First-principles data

Task: estimate the r²SCAN result for F3H6MnO3 (space group R3m).
Answer: net magnetization 0.31 μB per atom